According to r²SCAN+rVV10, the reaction GeH3C4H9(g) → GeH2C4H9* + H* (dissociative adsorption) at neighbouring atoms of two dimers in one row (bare Ge and bare Ge) on clean Ge(001)-(2×1) surface (lateral cell area of 2.56 nm²) has a zero-point vibrational energy (ZPVE) correction to the barrier height, measured from the adsorbed state of -0.05 eV, a zero-point vibrational contribution to the energy of the activated complex, relative to the separated reactants of -0.07 eV and a zero-point energy correction to the adsorption energy before reaction of -0.02 eV.

According to DD-RSH-CAM, Li_Ga in gallium aluminum arsenide Ga7AlAs8 in No. 216 (ordered alloy, 24g site, 4 As neighbours at a mean 2.46 Å) (remark: a further charge may be stable) has a maximum stable charge state, q_max of 0.00 e and a lower end of the stable charge-state range of -2 e.

According to RPBE, one Cr adatom at the triangular-microfaceted B step of the Pt(111) surface (remark: the same calculation in r2SCAN+rVV10 missed its lab check on metal adatoms; the program warned about an electronic state) has an adsorption energy at the base of the step, with respect to an isolated atom (negative means binding) of -3.632 eV.

According to r²SCAN, a Ga atom (bonded to 6 O at 1.95 to 2.13 Å) in glassy Ga2O3 (defect-free, melt-quenched sample 8) (remark: such values missed their lab check; a learned potential made the glass) has a quadrupole interaction constant C_Q of the ⁷¹Ga nucleus of 15.4 MHz and a quadrupole asymmetry parameter η of 0.86.

According to HISS, O interstitial close to the Si(001)/SiO2 interface (0.4 Å into the Si from interface 1, bonded to 2 Si at charge +2, bonded to 2 Si at charge -2) (remark: one site in one model; shallow levels aren't counted; the defect moves or rebonds away from this site) has a charge state stable for all Fermi levels in the Si band gap of 0.00 e.

At the RPBE on r²SCAN geometries level, Mo_Hf in hafnium boride HfB2 in No. 191 (remark: not checked against measurements; may not be converged with the cell's size) shows a Mo impurity formation energy, referenced to bulk Mo and bulk Hf of 2.30 eV.

At the TASK on r²SCAN geometries level, GaSb (F-43m) with 6.25% of the Sb atoms replaced by Se (1.1×10²¹ cm⁻³) (periodically arranged neutral impurities, cell dimensions from r2SCAN+rVV10 for the undoped crystal, no spin-orbit interaction) (remark: not checked against measurements; the band is ill-defined at some k-points) shows a fraction of spectral weight remaining in the unfolded band at the Fermi surface (FS) of 60 %, a projection of the band onto Se atoms at the Fermi surface of 6.5 % and a host band weight on the substitution site before doping (at the Fermi surface) of 3.2 %.

According to transition-state theory on r²SCAN+rVV10 with PBEsol's prefactor, a single Pd adatom at a close-packed step on Pd(100) (remark: this method missed its lab check on barriers; the slab's magnetism may be an artefact) has a hop frequency per pathway on the terrace at 25 °C of 0.068 s⁻¹, a hop frequency per pathway on the terrace at 100 °C of 37 s⁻¹, a hop frequency per pathway on the terrace at 250 °C of 49000 s⁻¹ and a hop frequency per pathway on the terrace at 400 °C of 2.6e+06 s⁻¹.

At the PBEsol level, Sn replacing Ni at the coincidence interface of NiAl(110) with O-terminated α-quartz SiO2(0001) (one impurity atom per 1.74 nm², near-coincidence match of 15:8 surface cells, in-plane rotation 30°, misfit accommodated by straining SiO2 2.9% and 0.8%) (remark: not checked against measurements; an idealized interface, with no sites tried inside the SiO2; the partner has distorted) shows an impurity segregation energy at the most favourable site with respect to a substitutional lattice site in bulk NiAl (negative = exothermic) of -4.16 eV.

At the rev-vdW-DF2 level, the surface reaction WO2Cl2(ad) → WO2Cl(ad) + Cl(ad) on the Si termination of tetragonal WSi2(112) in the presence of preadsorbed Si (14.5 atoms per nm²) (lateral cell area: 1.24 nm²) (remark: the search may have missed a lower arrangement of the layer) shows a r(W···Cl) of the scissile bond in the transition structure of 2.92 Å, a transition-state imaginary-mode wavenumber with immobile slab atoms, sign dropped of 32 1/cm, a total net Bader charge of the adsorbed species in the TS geometry of -2.31 e and a change in forward activation energy on including zero-point energy of -0.01 eV.

At the binary-encounter-Bethe (BEB) theory on G0W0 levels//ωB97X-D3(BJ) level, gaseous Mg(OH)(OMe) (name: hydroxo(methoxo)magnesium) (remark: not checked against measurements) shows an electron-impact TICS at 70 eV of 9.80 Å², an electron-impact TICS at 100 eV of 9.65 Å², an electron-impact TICS at 200 eV of 7.83 Å², an electron-impact TICS at 500 eV of 4.68 Å² and an electron-impact TICS at 1000 eV of 2.86 Å².

According to PBEsol ΔSCF on r²SCAN+rVV10 geometries, a C atom (in C3NiO3; bonded to O and Ni, and to Rh of the surface; one of 2 alike) of the adsorbed product of the step Ni(CO)4 → Ni(CO)3* + CO* on bare Rh(111) (coverage 1.01 per nm²) (remark: its lab check passed, but had no case like this; the product may have lower forms) has a binding energy of the C 1s photoemission line (zero at the Fermi level, calibrated using one measured line) of 285.80 eV.

At the r²SCAN level, an In atom (bonded to 5 O; 3.48 Å from the defect) at an O vacancy (charge +2; the missing O was bonded to 3 Ga; nearest metals Ga at 2.2 Å, Ga at 2.6 Å, Ga at 2.9 Å, Ga at 3.1 Å and Ga at 3.1 Å) in amorphous In-Ga-O with In:Ga = 1:5 (remark: such values missed their lab check, which had only other elements; a learned potential made the glass) shows a ¹¹⁵In NQCC (C_Q) of 106 MHz and a quadrupole asymmetry parameter η of 0.41.

At the r²SCAN+rVV10 level, a C atom (bonded to 3 F and C; C-F 1.32 to 1.38 Å, C-C 1.56 Å) of intact adsorbed hexafluoroacetylacetone (enol) on monoclinic HfO2(001) hydroxylated to 7.6 bridged OH groups/nm² (surface coverage 0.95 nm⁻²) (remark: at best metastable, as a reacted form is lower) shows a height above the topmost non-hydrogen atom of the adsorbate-free surface of 1.9 Å.

According to r²SCAN on HSE06 geometries, the N_O–O_N complex in sinoite (Si2N2O) (charge +1, spin 1/2, about C1 symmetry, nucleus: N with 3 Si at 1.71 to 1.73 Å, 2.76 Å from the atom with the most spin) has a ¹⁴N quadrupole coupling constant e²qQ/h of -1.80 MHz and a N↑ − N↓ in the atom's Voronoi cell of 0.043 electrons.

According to r²SCAN + T-matrix and Boltzmann transport, Fe on In's site in bixbyite In2O3 in Ia-3 (S6-symmetric In site, charge +1, 4 unpaired electrons, no free-carrier scattering, 1e20 defects/cm³) (remark: this method missed its lab check on dopants that give free carriers; the defect's scattering is probably a little low; leaves out scattering by the defect's spin or reorientation; the change in the bonds probably reaches beyond the atoms calculated) has an average rate of phonon scattering by defects at 0.5 THz of 0.029 ns⁻¹, an average rate of phonon scattering by defects at 1 THz of 0.42 ns⁻¹, an average rate of phonon scattering by defects at 1.5 THz of 1.9 ns⁻¹, an average rate of phonon scattering by defects at 2 THz of 6.1 ns⁻¹, an average rate of phonon scattering by defects at 3 THz of 48 ns⁻¹ and an average rate of phonon scattering by defects at 4 THz of 63 ns⁻¹.

At the r²SCAN on HSE06 geometries level, Au_Al in aluminum nitride AlN (charge 0, spin 1, about C1 symmetry, nucleus: Al with 4 N at 1.88 to 1.90 Å, 3.12 Å from the atom with the most spin) (remark: the isotropic part lacks core polarization) shows an isotropic hyperfine parameter a for ²⁷Al of -7.02 MHz and an axial part b of the aluminum-27 hyperfine interaction (A∥ = A_iso + 2b) of 0.26 MHz.

According to HSE06 on r²SCAN+rVV10 geometries, wurtzite GaN co-doped with Zn (8.33% of cation sites) and Hf (8.33% of cation sites) ((0001) film, +2% biaxial strain, Ga40Zn4Hf4N48 SQS cell, homogeneous polarization switching via the h-BN-like structure) has a calculated electronic band gap (at the transition state) of 2.60 eV.

According to HSE06-D3//r²SCAN+rVV10, CO2 adsorbed on the clean In0.5Ga0.5As(110) surface (0.69 intact molecules per nm²) (remark: the same calculation in r2SCAN+rVV10 missed its lab check; the alloy is an ordered stand-in) has an adsorption energy (negative if bound) of -0.35 eV.

According to HSE06-D3(BJ)//r²SCAN+rVV10, the reaction GaCl3(g) → GaCl2* + Cl* (dissociative adsorption) at the two atoms of one dimer (bare As and bare As) on bare InAs(001)-β2(2×4) (dimer in the top layer, surface cell of 2.96 nm²) (remark: r2SCAN+rVV10 missed its lab check on barriers; a lower path may exist) has an E_a (relative to the adsorbed state) of 2.06 eV, an E_TS − E(separated reactants) of 0.14 eV and a reverse barrier of 0.00 eV.

At the HSE06 on r²SCAN geometries level, an O atom (bonded to 1 In and 3 Zn at 1.97 to 2.16 Å) (the higher in coupling of 2 such) in amorphous In-Zn-O with In:Zn = 1:2 (defect-free, melt-quenched sample 4) (remark: such values missed their lab check; a learned potential made the glass) shows a ¹⁷O NMR quadrupolar coupling parameter C_Q of -2.58 MHz.

According to r²SCAN+rVV10, a t-ZrO2 (001) slab in vacuum (P42/nmc, 4 cation layers) (Miller indices referred to a 3.6 × 3.6 × 5.2 Å cell, 2 H2O adsorbed per 26 Å² surface cell on each side) (remark: not checked against measurements; it may have no barrier to the lower form; only metastable) has an interlayer relaxation between cation layers 1 and 2 relative to the bulk (numbered from the surface, averaged over both faces) of 0.3 % and an interlayer relaxation between cation layers 2 and 3 relative to the bulk (numbered from the surface, averaged over both faces) of 0.1 %.

At the LAK on r²SCAN geometries level, SiGe (F-43m) with Se on 6.25% of the Ge sites (1.5×10²¹ cm⁻³) (ordered alloy, periodic array of neutral dopants, at the undoped r2SCAN lattice, no spin-orbit coupling) (remark: not checked against measurements; its carriers are neither clearly free nor bound) shows a calculated average in-gap impurity band energy relative to the VBM of 1.11 eV, a calculated offset from the valence band maximum to the bottom of the in-gap dopant band of 0.63 eV, a calculated upper edge of the in-gap impurity band relative to the VBM of 1.29 eV, an in-gap impurity band (IB) occupancy of 99 %, a weight of the in-gap impurity states on the Se site of 15 % and a combined contribution of the sites adjacent to the Se dopant to the in-gap defect band of 39 %.

At the DD-PBE0 on HSE06 geometries level, the N_O–Ti_Hf complex in hafnium zirconium oxide HfZrO4 in No. 7 (polar orthorhombic phase, Hf and Zr in alternate (001) planes, charge 0, spin 1/2, on the O site with 2 Hf and 1 Zr at a mean 2.11 Å, about C1 symmetry, nucleus: Ti with 1 N at 1.94 Å and 6 O at 2.02 to 2.32 Å, part of the defect, 1.94 Å from the atom with the most spin) (remark: this charge is never the stable one) shows a N↑ − N↓ in the atom's Voronoi cell of -0.017 electrons.

According to r²SCAN+rVV10 on r²SCAN geometries, an extra Rh atom in amorphous Ga2O3 (mean over cells' lowest sites) (remark: not checked against measurements; a learned potential made the glass) has a trap level E_t − E_v (3+/2+) of 0.89 eV and a trap level E_t − E_v (2+/+) of 1.58 eV.

According to r²SCAN+rVV10, Th diffusion along the coincidence interface of Ir(111) with two sheets of graphene (matched at 13:16 surface cells, rotated by 13.9°, graphene strained by -0.5% and -0.5%) (remark: the same calculation in r2SCAN missed its lab check; an idealized interface) has an E_m of the substitutional Th–Ir vacancy pair along [-101] of 2.37 eV, an E_m of the substitutional Th–Ir vacancy pair along [1-21] of 2.37 eV, an energy barrier for Th interstitial or interstitialcy migration along [-101] of 2.84 eV and an energy barrier for Th interstitial or interstitialcy migration along [1-21] of 2.84 eV.

At the r²SCAN+rVV10 on rescaled PBEsol geometries level, the A-type step on the (111) surface of Co in No. 225 (non-reconstructed (112) vicinal slab, 1 ML step height, 5.7 Å terrace width) (remark: this method missed its lab check) shows a formation energy per step-edge period of 421 meV and a formation energy per unit length of step edge of 170.1 meV/Å.

According to PBEsol on rescaled r²SCAN geometries, a substrate-free layer, 0.71 nm thick, parallel to the (0001) plane of tungsten carbide WC in No. 187 (5 atomic layers thick, W-terminated top and bottom, top side covered with 6.8 ordered O adatoms per nm², current in the [1-100] direction at 300 K) (remark: not checked against measurements) has a ballistic conductance normalised to width of 4.59 G₀/nm, an area-normalized ballistic conductance of 0.503 ×10¹⁵ S/m², a ballistic G/A as a fraction of the bulk value of 1.66, a σ/σ_bulk (same constant τ) of 1.52 and a ballistic conductance normalized to the clean-film value in the same crystallographic direction of 0.804.

According to HSE06, the Sc_Si–C_i complex in 4H-SiC (at the k site of Si, total magnetic moment 0 μ_B for q = -1 and 1 μ_B for q = -2) (remark: such values missed their lab check) has a Franck–Condon energy E_FC in final charge state -1, from the ground-state geometry of initial charge state -2 of 0.48 eV, a S (q = -1, from the q = -2 geometry) of 8.4, an effective phonon energy at charge -1, -1/-2 configuration coordinate of 52 meV, a Franck–Condon energy E_FC in final charge state -2, from the ground-state geometry of initial charge state -1 of 0.44 eV, a S (q = -2, from the q = -1 geometry) of 8.1 and an effective phonon energy at charge -2, -1/-2 configuration coordinate of 48 meV.

At the PBE0-D3(BJ)/SMD//B3LYP-D4 with no outer waters level, the uptake of one C3H6O3 by aqueous [WO3(OH)]⁻ to form [WO2(C3H4O3)(OH)(H2O)]⁻ (ligand, in any protonation state: L-lactate) (remark: not checked against measurements, and ωB97M-V/SMD's mean absolute error on binding constants is 9.3 log units) shows a log K at 25 °C of 4.5.

According to PBEsol on r²SCAN geometries, Ga at an Ti site in a-TiN (unweighted average over sites) (remark: not checked against measurements; a learned potential made the glass) has a site-substitution energy against elemental bulk Ga and Ti of 3.42 eV.

At the PBEsol level, cubic zinc-blende AlN with 8.33% of the cations substituted by Be and 8.33% by Ti (0 GPa, Al40Be4Ti4N48 quasirandom supercell, single configuration) (remark: not checked against measurements) shows an energy referenced to the wurtzite polymorph of 32.5 meV per formula unit.